Relaxed structures from a DFT study of Rh on Al's site in YAl3N4 (Cm)

They can include metastable forms and reference structures, such as a clean host or a free molecule. Learned potentials proposed many of the starting structures, and made any amorphous part.

A periodic cell (Al26N36RhY9, charge -3, atomic moments summing to 0.8 μB), relaxed in r2SCAN with forces of up to 0.24 eV/Å left:
72
Lattice="0 -9.8123 0 9.1326 0 5.0285 -8.6343 -4.9061 5.0669" pbc="T T T"
Y 0.164 -9.8 0.102
N 0.043 -8.076 1.364
N 0.107 -4.914 1.401
N 0.103 -1.697 1.389
Al 1.787 -8.147 2.053
Al 1.834 -4.92 2.097
Al 1.878 -1.624 2.067
Al -1.385 -8.148 2.493
Al -1.382 -4.917 2.504
Al -1.349 -1.674 2.507
N -1.208 -9.813 3.439
N 4.757 -4.839 3.376
N -1.276 -6.529 3.52
N -1.287 -3.301 3.533
N 4.799 -7.87 3.605
N 4.906 -1.808 3.565
N -4.631 -9.833 3.948
N 1.242 -8.169 3.929
N -4.677 -6.566 3.898
N -4.651 -3.287 3.919
N 1.295 -4.917 3.979
N 1.226 -1.667 3.956
N 7.341 -9.783 4.05
Al -5.517 -8.199 4.445
Al -5.564 -4.921 4.4
Al 6.366 -4.883 4.419
Al -5.509 -11.471 4.455
Al 0.395 -9.824 4.454
Al 6.378 -8.154 4.47
Al 0.368 -6.546 4.501
Al 0.366 -3.288 4.504
Al 6.449 -1.62 4.503
Y 3.233 -8.24 4.934
Y 3.253 -1.63 4.891
Y -2.704 -9.827 5.029
Y 3.281 -4.944 4.998
Y -8.599 -11.412 5.052
Y -8.546 -8.195 5.091
Y -2.813 -6.49 5.173
Y -2.796 -3.385 5.22
N -6.289 -14.634 6.193
N 3.391 -9.866 6.343
N 3.353 -6.598 6.324
N 3.373 -3.266 6.309
N -2.535 -11.439 6.382
N -2.51 -8.212 6.374
N -5.831 -11.441 6.509
N 0.137 -9.824 6.49
N -5.867 -8.238 6.466
N 6.034 -8.189 6.543
N 0.162 -6.584 6.519
N -2.393 -4.954 6.543
N 6.012 -4.918 6.479
N 0.143 -3.255 6.517
N 6.064 -1.651 6.547
Al -0.831 -11.45 7.127
Al 5.075 -9.836 7.103
Al -0.82 -8.182 7.138
Al 5.042 -6.582 7.095
Al 5.06 -3.263 7.104
Rh -4.481 -5.226 7.219
Al -0.747 -4.921 7.241
Al 1.914 -9.844 7.446
Al 1.9 -6.582 7.443
Al 1.904 -3.273 7.433
Al -4.006 -11.392 7.529
Al -4.013 -8.119 7.48
N 2.021 -8.219 8.443
N 1.963 -4.925 8.361
N 2.026 -11.467 8.455
N -1.341 -11.397 8.992
N -1.301 -8.198 9.02

A periodic cell (Al26N36RhY9, charge -1, atomic moments summing to 0.9 μB), relaxed in r2SCAN with forces of up to 0.20 eV/Å left:
72
Lattice="0 -9.8123 0 9.1326 0 5.0285 -8.6343 -4.9061 5.0669" pbc="T T T"
Y 0.156 -9.817 0.105
N 0.075 -8.094 1.365
N 0.124 -4.911 1.388
N 0.073 -1.73 1.363
Al 1.79 -8.148 2.078
Al 1.839 -4.908 2.104
Al 1.788 -1.669 2.076
Al -1.375 -8.153 2.476
Al -1.36 -4.911 2.498
Al -1.375 -1.669 2.477
N -1.182 -9.818 3.415
N 4.73 -4.908 3.421
N 4.839 -8.046 3.458
N -1.265 -6.537 3.514
N -1.264 -3.286 3.516
N 4.835 -1.767 3.455
N 1.275 -8.161 3.949
N 1.273 -1.651 3.946
N -4.643 -9.814 3.951
N 7.339 -9.813 4.047
N -4.637 -6.534 3.958
N 1.279 -4.907 3.974
N -4.64 -3.284 3.96
Al -5.567 -4.909 4.412
Al -5.511 -11.455 4.469
Al 0.414 -9.813 4.46
Al -5.51 -8.174 4.467
Al 6.409 -8.184 4.459
Al 0.381 -6.544 4.496
Al 6.336 -4.907 4.455
Al 0.383 -3.272 4.497
Al 6.406 -1.63 4.458
Y 3.268 -8.193 4.946
Y 3.264 -1.628 4.944
Y -8.602 -11.418 5.049
Y -2.696 -9.811 4.993
Y 3.235 -4.908 5.03
Y -2.747 -13.138 5.168
Y -2.747 -6.482 5.17
N 3.372 -9.817 6.338
N -6.217 -4.91 6.313
N -2.541 -11.41 6.372
N -2.541 -8.212 6.372
N 3.37 -6.574 6.351
N 3.373 -3.244 6.352
N -5.822 -11.442 6.524
N 0.131 -9.813 6.498
N -5.822 -8.186 6.523
N 6.028 -8.179 6.521
N 0.134 -6.565 6.517
N 6.025 -4.909 6.5
N 0.135 -3.247 6.516
N 6.027 -1.638 6.523
N -2.413 -4.903 6.569
Al -0.84 -11.431 7.128
Al 5.058 -9.816 7.107
Al -0.841 -8.193 7.129
Al 5.065 -6.557 7.123
Al 5.067 -3.261 7.124
Al -0.732 -4.906 7.251
Rh -4.328 -4.902 7.372
Al -4.016 -11.419 7.499
Al 1.908 -9.816 7.459
Al -4.017 -8.21 7.499
Al 1.889 -6.571 7.457
Al 1.891 -3.248 7.456
N 1.969 -4.909 8.389
N 2.028 -11.444 8.463
N 2.027 -8.188 8.463
N -1.377 -11.417 9
N -1.38 -8.206 9
Y 0.528 -8.218 10.076

A periodic cell (Al26N36RhY9, charge -1, atomic moments summing to 2.6 μB), relaxed in r2SCAN with forces of up to 0.26 eV/Å left:
72
Lattice="0 -9.8123 0 9.1326 0 5.0285 -8.6343 -4.9061 5.0669" pbc="T T T"
N 0.084 -8.119 1.35
N 0.083 -1.703 1.35
N 0.137 -4.911 1.38
Al 1.798 -8.158 2.065
Al 1.848 -4.908 2.1
Al 1.797 -1.659 2.064
Rh 4.347 -9.813 2.442
Al -1.363 -8.161 2.473
Al -1.35 -4.91 2.485
Al -1.363 -1.66 2.474
N -1.188 -9.816 3.422
N 4.737 -4.909 3.415
N 4.8 -8 3.516
N -1.243 -6.539 3.486
N -1.242 -3.284 3.487
N 4.798 -1.816 3.514
N 1.274 -8.168 3.935
N 1.273 -1.645 3.934
N -4.635 -9.813 3.964
N -4.647 -6.532 3.954
N 1.292 -4.907 3.971
N -4.648 -3.284 3.955
Al -5.572 -4.908 4.411
Al 6.343 -4.907 4.448
Al -5.511 -11.454 4.471
Al 0.411 -9.813 4.455
Al -5.51 -8.174 4.47
Al 6.386 -8.17 4.479
Al 0.388 -6.542 4.486
Al 0.389 -3.274 4.486
Al 6.384 -1.644 4.479
Y -2.689 -9.813 5.011
Y 3.235 -8.205 4.989
Y 3.247 -4.908 5.031
Y 3.233 -1.615 4.989
Y -2.74 -13.106 5.119
Y -8.601 -11.422 5.052
Y -8.602 -8.211 5.052
Y -2.74 -6.518 5.12
Y -8.518 -4.911 5.129
N -6.144 -4.909 6.314
N -2.537 -11.419 6.383
N 3.378 -9.816 6.373
N -2.538 -8.207 6.384
N 3.368 -6.562 6.362
N -2.425 -4.906 6.443
N 3.37 -3.256 6.363
N -5.819 -11.448 6.523
N 0.133 -9.813 6.497
N -5.818 -8.181 6.523
N 6.035 -8.176 6.527
N 0.135 -6.566 6.511
N 6.028 -4.908 6.494
N 0.136 -3.247 6.511
N 6.035 -1.639 6.528
Al -0.837 -11.437 7.132
Al 5.069 -9.815 7.12
Al -0.838 -8.188 7.132
Al 5.064 -6.552 7.122
Al 5.065 -3.264 7.122
Al -0.773 -4.906 7.199
Al -4.014 -11.416 7.502
Al 1.902 -9.815 7.474
Al -4.015 -8.215 7.502
Al 1.883 -6.563 7.46
Al 1.885 -3.256 7.461
N 1.964 -4.909 8.395
N 2.023 -11.447 8.468
N 2.022 -8.183 8.468
N -1.376 -11.424 9.005
N -1.377 -8.201 9.005
N -1.344 -4.907 9.075

A periodic cell (Al26N36RhY9, charge +1, atomic moments summing to 0.9 μB), relaxed in r2SCAN with forces of up to 0.19 eV/Å left:
72
Lattice="0 -9.8123 0 9.1326 0 5.0285 -8.6343 -4.9061 5.0669" pbc="T T T"
N 0.144 -8.218 1.307
N 0.141 -1.606 1.307
N 0.128 -4.911 1.376
Al 1.866 -8.211 2.057
Al 1.833 -4.909 2.095
Al 1.862 -1.609 2.057
Al -1.313 -8.169 2.466
Al -1.36 -4.911 2.462
Al -1.313 -1.649 2.469
N -1.202 -9.815 3.416
N 4.731 -4.908 3.421
N 4.743 -7.974 3.488
N -1.243 -6.548 3.468
N -1.245 -3.276 3.468
N 4.736 -1.841 3.502
N 6.922 -9.817 3.843
N -4.605 -9.813 3.948
N 1.271 -8.173 3.921
N 1.264 -1.643 3.92
N -4.682 -6.531 3.957
N 1.284 -4.908 3.962
N -4.688 -3.285 3.957
Al 0.401 -9.813 4.442
Al 6.355 -4.908 4.45
Al -5.521 -11.432 4.455
Al -5.519 -8.195 4.457
Al 6.314 -8.04 4.535
Al 0.395 -6.548 4.459
Al -5.587 -4.91 4.521
Al 0.393 -3.272 4.46
Al 6.311 -1.777 4.543
Y -2.667 -9.804 5.03
Y 8.929 -9.818 4.996
Y 3.175 -8.159 5.03
Y 3.221 -4.912 5.031
Y 3.161 -1.666 5.038
Y -2.782 -13.073 5.052
Y -8.558 -11.438 5.078
Y -8.56 -8.196 5.077
Y -2.778 -6.533 5.057
N 3.381 -9.817 6.34
N -2.555 -11.444 6.386
N -2.559 -8.165 6.391
N 3.357 -6.54 6.384
N -2.379 -4.893 6.378
N 3.356 -3.287 6.386
N -5.833 -11.437 6.496
N 0.108 -9.811 6.482
N -5.833 -8.194 6.498
N 6.044 -8.164 6.502
N 0.152 -6.558 6.511
N -5.805 -4.913 6.53
N 6.02 -4.909 6.491
N 0.155 -3.254 6.511
N 6.044 -1.657 6.51
Al -0.84 -11.443 7.129
Al 5.076 -9.816 7.109
Al -0.842 -8.179 7.132
Al 5.054 -6.529 7.131
Al -0.683 -4.905 7.077
Al 5.053 -3.29 7.133
Al -4.076 -11.375 7.45
Al 1.885 -9.813 7.46
Al -4.079 -8.251 7.455
Al 1.898 -6.557 7.51
Al 1.899 -3.262 7.513
Rh -3.638 -4.915 7.815
N 2.015 -11.427 8.454
N 2.016 -8.202 8.455
N 1.893 -4.911 8.523
N -1.353 -11.428 9.016
N -1.356 -8.197 9.017

A periodic cell (Al26N36RhY9, charge +3, atomic moments summing to 0.9 μB), relaxed in r2SCAN with forces of up to 0.45 eV/Å left:
72
Lattice="0 -9.8123 0 9.1326 0 5.0285 -8.6343 -4.9061 5.0669" pbc="T T T"
Y 0.083 -9.814 0.147
N 0.102 -8.1 1.378
N 0.131 -4.909 1.427
N 0.102 -1.716 1.379
Al 1.757 -8.025 2.145
Al 1.836 -4.906 2.144
Al 1.756 -1.787 2.145
Al -1.355 -8.14 2.522
Al -1.366 -4.907 2.52
Al -1.356 -1.675 2.522
N -1.14 -9.814 3.409
N 4.974 -8.004 3.438
N 4.752 -4.907 3.424
N 4.982 -1.807 3.43
N -1.31 -6.53 3.584
N -1.311 -3.285 3.585
N -4.592 -9.81 3.939
N -4.617 -6.531 3.948
N -4.618 -3.275 3.945
N 1.325 -8.147 3.985
N 1.277 -4.905 4.005
N 1.327 -1.663 3.985
Al -5.565 -4.906 4.244
Al -5.477 -11.434 4.439
Al -5.478 -8.188 4.439
Al 0.445 -9.812 4.474
Al 0.378 -6.533 4.509
Al 6.364 -4.905 4.477
Al 0.378 -3.278 4.51
Al 6.491 -8.093 4.576
Al 6.493 -1.716 4.575
Y -2.642 -9.818 4.975
Y 3.334 -8.178 4.959
Y 3.24 -4.909 5.048
Y 3.339 -1.635 4.955
Y -8.56 -11.396 5.061
Y -8.56 -8.234 5.062
Y -2.785 -3.431 5.249
Y -2.781 -6.388 5.252
N -2.557 -11.484 6.326
N 3.388 -9.816 6.31
N -2.557 -8.151 6.325
N -6.076 -4.907 6.313
N 3.403 -6.582 6.362
N -4.706 -4.906 6.368
N 3.404 -3.234 6.358
N -5.803 -11.445 6.549
N 0.112 -9.813 6.485
N -5.803 -8.179 6.549
N 6.07 -8.171 6.505
N 0.11 -6.563 6.513
N 6.044 -4.906 6.496
N 0.113 -3.249 6.513
N 6.069 -1.641 6.505
Al -0.843 -11.425 7.125
Al 5.084 -9.812 7.102
Al -0.843 -8.202 7.125
Al 5.114 -6.548 7.123
Al 5.114 -3.264 7.122
Al 1.923 -12.976 7.434
Al 1.909 -9.813 7.438
Al -4.026 -8.266 7.45
Al 1.922 -6.649 7.436
Al -0.199 -4.906 7.404
Al -4.025 -11.362 7.451
Rh -3.536 -4.903 7.787
N 1.795 -4.907 8.312
N 2.047 -11.419 8.458
N 2.046 -8.207 8.459
N -1.341 -11.405 9.002
N -1.34 -8.217 9.001
N -1.372 -4.904 8.989

A periodic cell (Al26N36RhY9), relaxed in r2SCAN with forces of up to 0.11 eV/Å left:
72
Lattice="0 -9.8123 0 9.1326 0 5.0285 -8.6343 -4.9061 5.0669" pbc="T T T"
N 0.137 -8.21 1.296
N 0.159 -4.906 1.327
N 0.134 -1.605 1.296
Al 1.847 -8.196 2.048
Al 1.844 -1.617 2.046
Al 1.871 -4.906 2.055
Al -1.329 -8.178 2.444
Al -1.329 -4.908 2.424
Al -1.329 -1.637 2.445
Al 4.495 -9.811 2.596
N -1.227 -9.814 3.432
N -1.206 -6.537 3.427
N 4.733 -4.906 3.393
N -1.21 -3.282 3.428
N 4.615 -8.117 3.486
N 4.612 -1.692 3.488
N 1.274 -8.193 3.89
N 1.337 -4.906 3.911
N 1.268 -1.621 3.887
N -4.621 -9.812 3.972
N -4.583 -6.528 4.009
N -4.584 -3.287 4.009
N 6.942 -9.811 4.075
Al 0.394 -9.813 4.419
Al 0.438 -6.539 4.401
Al 6.345 -4.907 4.429
Al 0.434 -3.277 4.4
Al -5.491 -11.456 4.485
Al -5.493 -8.169 4.486
Al 6.232 -8.127 4.503
Al -5.518 -4.909 4.511
Al 6.231 -1.684 4.503
Y 3.258 -4.913 5.033
Y -8.61 -11.454 5.052
Y 3.121 -11.478 5.091
Y -2.698 -9.812 5.058
Y 3.129 -8.156 5.091
Y -2.645 -6.476 5.105
Y -2.647 -3.331 5.106
N -2.555 -11.479 6.393
N 3.377 -9.818 6.385
N -2.557 -8.142 6.392
N 0.262 -6.639 6.379
N 3.416 -6.516 6.411
N 3.417 -3.307 6.411
N 0.264 -3.174 6.379
N -5.819 -11.452 6.496
N 0.126 -9.813 6.498
N -5.819 -8.173 6.497
N 6.031 -8.163 6.534
N -5.795 -4.907 6.535
N 6.059 -4.909 6.481
N 6.032 -1.654 6.534
N -2.64 -4.906 6.615
Al -0.836 -11.452 7.124
Al 5.079 -9.816 7.129
Al -0.837 -8.172 7.123
Al 5.105 -6.532 7.155
Rh -0.801 -4.906 7.196
Al 5.106 -3.286 7.156
Al -4.067 -11.448 7.497
Al 1.904 -9.814 7.505
Al -4.067 -8.174 7.497
Al 1.926 -6.536 7.492
Al 1.927 -3.279 7.493
N 2.029 -11.456 8.475
N 2.028 -8.172 8.473
N 1.989 -4.908 8.495
N -1.416 -11.464 8.997
N -1.418 -8.159 8.996
Y 0.365 -4.906 10.011
Y 0.521 -8.173 10.079

A periodic cell (Al26N36RhY9, atomic moments summing to 1.7 μB), relaxed in r2SCAN with forces of up to 0.15 eV/Å left:
72
Lattice="0 -9.8123 0 9.1326 0 5.0285 -8.6343 -4.9061 5.0669" pbc="T T T"
N 0.149 -8.19 1.318
N 0.148 -4.909 1.342
N 0.149 -1.629 1.318
Al 1.864 -8.187 2.053
Al 1.857 -4.907 2.074
Al 1.863 -1.627 2.052
Al -1.329 -8.178 2.448
Al -1.337 -4.909 2.445
Al -1.329 -1.639 2.448
Al 4.581 -9.81 2.543
N -1.21 -9.815 3.426
N -1.217 -6.544 3.438
N 4.711 -4.906 3.423
N -1.218 -3.275 3.437
N 4.662 -8.138 3.458
N 4.661 -1.671 3.457
N 1.294 -8.195 3.898
N 1.3 -4.907 3.94
N 1.291 -1.619 3.897
N -4.624 -9.813 3.972
N -4.617 -6.526 3.991
N -4.618 -3.288 3.99
N 7.027 -9.815 4.107
Al 0.406 -9.813 4.435
Al 0.42 -6.566 4.421
Al 6.33 -4.908 4.445
Al 0.418 -3.25 4.418
Al -5.505 -11.45 4.489
Al -5.505 -8.175 4.489
Al 6.263 -8.129 4.497
Al -5.54 -4.908 4.474
Al 6.262 -1.687 4.496
Y -2.695 -9.808 5.043
Y 9.054 -9.816 4.998
Y 3.223 -4.911 5.048
Y 3.165 -11.462 5.06
Y 3.168 -8.17 5.061
Y -2.675 -6.506 5.097
Y -2.678 -3.297 5.095
N 0.226 -12.894 6.397
N -2.57 -11.45 6.394
N 3.365 -9.817 6.385
N -2.572 -8.166 6.394
N 0.226 -6.732 6.4
N 3.394 -6.537 6.399
N 3.393 -3.284 6.397
N -5.816 -11.445 6.51
N 0.115 -9.812 6.502
N -5.816 -8.182 6.511
N 6.026 -8.165 6.529
N -5.782 -4.907 6.508
N -2.535 -4.901 6.531
N 6.043 -4.908 6.492
N 6.027 -1.651 6.529
Al -0.85 -11.422 7.119
Al 5.068 -9.815 7.13
Al -0.851 -8.201 7.119
Al 5.085 -6.534 7.147
Al 5.084 -3.282 7.146
Rh -0.689 -4.899 7.254
Al -4.062 -11.439 7.503
Al 1.887 -9.814 7.5
Al -4.062 -8.184 7.504
Al 1.893 -6.58 7.47
Al 1.894 -3.236 7.472
N 1.926 -4.908 8.426
N 2.021 -11.444 8.489
N 2.021 -8.184 8.489
N -1.422 -11.451 8.999
N -1.424 -8.176 8.998
Y 0.511 -11.448 10.085
Y 0.51 -8.182 10.085

A periodic cell (Al26N36RhY9, charge +2), relaxed in r2SCAN with forces of up to 0.20 eV/Å left:
72
Lattice="0 -9.8123 0 9.1326 0 5.0285 -8.6343 -4.9061 5.0669" pbc="T T T"
N 0.12 -8.262 1.232
N 0.118 -1.557 1.231
N 0.127 -4.908 1.379
Al 1.834 -8.195 2.005
Al 1.832 -1.618 2.005
Al 1.855 -4.906 2.068
Al -1.336 -8.192 2.424
Al -1.377 -4.908 2.445
Al -1.336 -1.623 2.424
Al 4.41 -9.813 2.692
N -1.238 -9.813 3.403
N 4.592 -8.103 3.45
N 4.732 -4.906 3.375
N -1.288 -6.565 3.462
N -1.292 -3.254 3.464
N 4.587 -1.707 3.456
N 1.255 -8.195 3.837
N 1.249 -1.616 3.835
N -4.606 -9.811 3.941
N 6.722 -9.814 3.895
N 1.316 -4.905 3.936
N -4.53 -6.524 4.039
N -4.535 -3.287 4.04
Al 0.406 -6.564 4.343
Al 0.403 -3.251 4.342
Al 0.379 -9.811 4.382
Al 6.339 -4.907 4.431
Al -5.468 -11.446 4.489
Al -5.466 -8.175 4.49
Al 6.17 -8.035 4.525
Al -5.494 -4.907 4.511
Al 6.167 -1.779 4.529
Y -2.696 -9.806 5.018
Y 3.268 -4.91 5.047
Y 3.073 -11.499 5.09
Y -8.597 -11.438 5.062
Y -8.597 -8.191 5.059
Y 3.083 -8.135 5.088
Y -2.628 -6.397 5.217
Y -2.635 -3.414 5.22
N 3.364 -9.817 6.344
N 0.293 -12.904 6.366
N -2.558 -11.506 6.364
N -2.56 -8.112 6.367
N 0.29 -6.72 6.366
N 3.435 -6.519 6.425
N 3.435 -3.301 6.426
N -5.839 -11.443 6.482
N 0.117 -9.811 6.493
N -5.84 -8.181 6.482
N 6.035 -8.17 6.481
N -5.718 -4.907 6.529
N 6.055 -4.907 6.469
N 6.036 -1.646 6.484
Rh -0.489 -4.904 6.68
Al -0.836 -11.405 7.12
Al 5.066 -9.814 7.097
Al -0.837 -8.216 7.121
Al 5.13 -6.53 7.174
Al 5.13 -3.284 7.177
Al -4.103 -11.427 7.463
Al 1.923 -9.813 7.51
Al -4.104 -8.194 7.464
Al 1.987 -6.557 7.544
Al 1.989 -3.258 7.547
N -2.068 -4.912 7.56
N 2.05 -11.441 8.492
N 2.052 -8.185 8.49
N 2.013 -4.909 8.533
N -1.412 -11.465 8.981
N -1.413 -8.158 8.983
Y 0.257 -4.909 9.891

A periodic cell (Al26N36RhY9, charge -2), relaxed in r2SCAN with forces of up to 0.14 eV/Å left:
72
Lattice="0 -9.8123 0 9.1326 0 5.0285 -8.6343 -4.9061 5.0669" pbc="T T T"
N 0.123 -8.195 1.25
N 0.111 -1.565 1.241
N 0.155 -4.868 1.311
Al 1.833 -8.195 2.006
Al 1.821 -1.581 2.009
Al 1.859 -4.875 2.053
Al -1.324 -8.161 2.424
Al -1.316 -4.879 2.437
Al -1.33 -1.61 2.424
Al 4.494 -9.827 2.565
N -1.222 -9.785 3.418
N -1.192 -6.517 3.408
N 4.677 -4.928 3.436
N -1.194 -3.244 3.417
N 4.583 -8.132 3.492
N 4.58 -1.707 3.5
N 1.272 -8.181 3.823
N 1.272 -1.563 3.826
N 1.323 -4.862 3.9
N -4.617 -9.808 3.972
N -4.587 -6.526 4.012
N -4.544 -3.27 4.037
N 7.153 -3.326 3.982
N 6.904 -9.806 4.122
Al 0.389 -9.778 4.411
Al 0.446 -6.53 4.379
Al 0.434 -3.201 4.425
Al -5.486 -11.456 4.489
Al -5.486 -8.169 4.498
Al 6.216 -8.139 4.491
Al -5.5 -4.891 4.502
Al 6.303 -4.94 4.464
Al 6.228 -1.687 4.469
Y -2.694 -9.859 5.048
Y 3.077 -11.479 5.099
Y 3.084 -8.143 5.086
Y -2.642 -6.543 5.12
Y 3.21 -4.901 5.075
Y -2.578 -3.368 5.167
N 0.352 -12.734 6.318
N 0.393 -6.805 6.279
N -2.569 -11.483 6.428
N 3.359 -9.806 6.381
N -2.615 -8.234 6.399
N 3.447 -6.525 6.411
N 3.431 -3.288 6.43
N -5.83 -11.435 6.495
N 0.097 -9.763 6.522
N -5.831 -8.158 6.495
N 6.026 -8.156 6.548
N -5.82 -4.893 6.504
N 6.06 -4.91 6.518
N -2.694 -4.962 6.556
N 6.022 -1.646 6.558
Al -0.807 -11.43 7.1
Al 5.07 -9.81 7.123
Al -0.879 -8.106 7.145
Al 5.117 -6.531 7.171
Al 5.112 -3.271 7.181
Rh -0.891 -5.523 7.292
Al 1.867 -3.24 7.445
Al -4.084 -11.458 7.512
Al 1.876 -9.802 7.504
Al -4.091 -8.193 7.517
Al 1.951 -6.543 7.49
N 2.04 -11.438 8.496
N 2.049 -8.173 8.491
N 2.032 -4.887 8.462
N -1.437 -11.468 9.005
Y 0.338 -4.876 9.913
Y 0.483 -8.147 10.041
Y 0.505 -11.417 10.065

A periodic cell (Al26N36RhY9, charge -2, atomic moments summing to 1.8 μB), relaxed in r2SCAN with forces of up to 0.34 eV/Å left:
72
Lattice="0 -9.8123 0 9.1326 0 5.0285 -8.6343 -4.9061 5.0669" pbc="T T T"
N 0.116 -8.222 1.259
N 0.182 -4.905 1.315
N 0.115 -1.591 1.262
Al 1.815 -8.211 2.032
Al 1.816 -1.6 2.032
Al 1.881 -4.905 2.064
Al -1.332 -8.181 2.426
Al -1.303 -4.908 2.425
Al -1.332 -1.632 2.427
Al 4.451 -9.813 2.557
N -1.23 -9.813 3.432
N -1.171 -6.538 3.383
N 4.72 -4.907 3.413
N -1.172 -3.276 3.383
N 4.599 -8.127 3.519
N 4.601 -1.688 3.519
N 1.258 -8.205 3.852
N 1.348 -4.903 3.919
N 1.26 -1.605 3.854
N -4.615 -9.812 3.984
N -4.565 -6.541 4.02
N -4.56 -3.273 4.022
N 6.949 -9.809 4.179
Al 0.387 -9.812 4.418
Al 0.429 -6.547 4.427
Al 6.336 -4.907 4.441
Al 0.428 -3.263 4.428
Al -5.474 -11.464 4.5
Al -5.477 -8.163 4.5
Al 6.234 -8.159 4.52
Al -5.47 -4.906 4.536
Al 6.236 -1.651 4.518
Y 3.086 -11.478 5.1
Y -2.693 -9.821 5.07
Y 3.085 -8.151 5.099
Y -2.587 -6.506 5.11
Y 3.26 -4.909 5.056
Y -2.578 -3.309 5.114
N 0.338 -6.795 6.348
N 0.332 -12.834 6.351
N -2.556 -11.457 6.431
N 3.369 -9.815 6.397
N -2.555 -8.175 6.426
N 3.427 -6.52 6.421
N -2.875 -4.911 6.438
N 3.43 -3.297 6.422
N -5.819 -11.458 6.507
N 0.123 -9.813 6.52
N -5.817 -8.166 6.508
N -5.864 -4.905 6.541
N 6.064 -4.908 6.499
N 6.015 -8.153 6.57
N 6.018 -1.658 6.566
Al -0.811 -11.461 7.117
Al 5.077 -9.813 7.135
Al -0.81 -8.163 7.116
Rh -0.843 -4.92 7.056
Al 5.106 -6.537 7.179
Al 5.109 -3.276 7.18
Al -4.064 -11.466 7.521
Al 1.897 -9.816 7.522
Al -4.06 -8.161 7.52
Al 1.909 -6.545 7.483
Al 1.908 -3.273 7.48
N 2.051 -11.455 8.497
N 2.049 -8.177 8.496
N 2.062 -4.908 8.48
N -1.426 -11.46 9.01
N -1.428 -8.164 9.009
Y 0.375 -4.909 9.924
Y 0.518 -11.451 10.069
Y 0.516 -8.17 10.067

A periodic cell (Al26N36RhY9, charge -4), relaxed in r2SCAN with forces of up to 0.33 eV/Å left:
72
Lattice="0 -9.8123 0 9.1326 0 5.0285 -8.6343 -4.9061 5.0669" pbc="T T T"
N 0.071 -8.237 1.215
N 0.153 -4.907 1.23
N 0.07 -1.577 1.219
N 2.67 -9.812 1.611
Al 1.756 -8.225 2.016
Al 1.856 -4.906 1.991
Al 1.756 -1.587 2.019
Al -1.36 -8.189 2.388
Al -1.323 -4.908 2.373
Al -1.361 -1.625 2.39
Al 4.405 -9.81 2.55
N -1.196 -6.534 3.319
N -1.198 -3.281 3.322
N -1.253 -9.813 3.433
N 4.6 -8.133 3.505
N 4.619 -4.904 3.474
N 4.598 -1.673 3.505
N 1.238 -8.203 3.838
N 1.324 -4.906 3.794
N 1.24 -1.612 3.842
N -4.656 -9.811 3.949
N -4.407 -12.978 4.028
N -4.402 -6.65 4.028
N 7.162 -6.531 3.956
N 7.165 -3.277 3.956
N 6.926 -9.811 4.196
Al 0.366 -9.814 4.413
Al 0.413 -6.545 4.356
Al 0.408 -3.271 4.361
Al -5.449 -11.483 4.477
Al 6.227 -8.18 4.519
Al -5.45 -8.14 4.478
Al 6.265 -4.905 4.477
Al 6.227 -1.63 4.518
Al -5.099 -4.909 4.81
Y -2.765 -9.807 5.044
Y 3.073 -11.496 5.089
Y 3.071 -8.134 5.087
Y 3.111 -4.912 5.136
Y -2.411 -6.498 5.216
Y -2.418 -3.308 5.216
N -3.44 -4.905 6.034
N 0.151 -12.689 6.237
N 0.162 -6.939 6.232
N 3.35 -9.815 6.355
N 3.462 -6.547 6.433
N 3.459 -3.273 6.435
N -5.852 -11.464 6.483
N -2.623 -11.395 6.455
N 0.112 -9.812 6.545
N -5.852 -8.16 6.485
N -2.622 -8.221 6.458
N 6.002 -8.167 6.549
N 6.054 -4.907 6.494
N 6.004 -1.648 6.547
Rh 0.19 -4.908 6.775
Al -0.875 -11.391 7.134
Al 5.058 -9.814 7.107
Al -0.871 -8.23 7.133
Al 5.139 -6.553 7.21
Al 5.136 -3.263 7.211
Al -4.119 -11.45 7.532
Al 1.905 -9.814 7.517
Al -4.119 -8.169 7.534
Al 2.002 -6.422 7.572
Al 2.003 -3.395 7.577
N 2.066 -11.471 8.476
N 2.065 -8.156 8.475
N 2.391 -4.913 8.738
Y 0.408 -4.906 9.799
Y 0.5 -11.477 10.018
Y 0.502 -8.15 10.019

A periodic cell (Al26N36RhY9, charge -3, atomic moments summing to 0.8 μB), relaxed in r2SCAN with forces of up to 0.25 eV/Å left:
72
Lattice="0 -9.8123 0 9.1326 0 5.0285 -8.6343 -4.9061 5.0669" pbc="T T T"
N 0.114 -8.195 1.234
N 0.11 -1.562 1.243
N 0.157 -4.849 1.284
Al 1.821 -8.205 1.993
Al 1.855 -4.867 2.039
Al 1.815 -1.582 2.007
Al -1.331 -8.159 2.404
Al -1.313 -4.871 2.418
Al -1.333 -1.605 2.415
Al 4.494 -9.83 2.532
N -1.224 -9.779 3.417
N -1.186 -6.508 3.368
N -1.184 -3.243 3.403
N 4.575 -8.149 3.504
N 4.653 -4.945 3.45
N 4.586 -1.703 3.493
N 1.275 -8.196 3.801
N 1.27 -1.563 3.829
N 1.319 -4.859 3.88
N -4.519 -13.064 4.041
N -4.615 -9.803 3.977
N -4.559 -6.53 4.032
N 7.116 -3.362 4.002
N 6.917 -9.8 4.196
Al 0.445 -6.538 4.34
Al 0.387 -9.775 4.41
Al 0.435 -3.202 4.42
Al -5.476 -11.453 4.49
Al -5.48 -8.156 4.499
Al 6.212 -8.154 4.512
Al 6.28 -4.958 4.481
Al -5.459 -4.886 4.516
Al 6.245 -1.68 4.455
Y 3.089 -11.458 5.088
Y -2.692 -9.871 5.054
Y 3.062 -8.119 5.104
Y -2.59 -6.563 5.13
Y 3.187 -4.897 5.091
Y -2.553 -3.369 5.176
N 0.42 -6.854 6.2
N 0.351 -12.746 6.322
N -2.573 -11.486 6.447
N 3.357 -9.793 6.382
N -2.624 -8.262 6.41
N 3.425 -6.509 6.439
N 3.438 -3.263 6.418
N -5.835 -11.438 6.491
N 0.094 -9.771 6.539
N -5.829 -8.155 6.5
N -2.738 -4.972 6.492
N -5.839 -4.894 6.506
N 6.046 -4.909 6.528
N 6.007 -8.145 6.564
N 6.017 -1.643 6.572
Al -0.811 -11.437 7.111
Al 5.068 -9.803 7.126
Al -0.882 -8.086 7.157
Al 5.098 -6.526 7.193
Al 5.114 -3.259 7.184
Rh -0.844 -5.596 7.356
Al -4.091 -11.473 7.523
Al 1.878 -9.792 7.509
Al -4.09 -8.199 7.526
Al 1.87 -6.517 7.492
Al 1.884 -3.231 7.452
N 2.046 -11.429 8.499
N 2.056 -8.169 8.497
N 2.106 -4.851 8.467
N -1.447 -11.477 9.018
Y 0.372 -4.894 9.868
Y 0.459 -8.113 10.006
Y 0.502 -11.418 10.061
